Pd3PtAl4 (I4/mmm) by r²SCAN → average volume per atom 14.2 A^3/atom
TiPtPdFeO$_6$ (Cccm, orthorhombic) by r2SCAN+U → bulk modulus B 202 GPa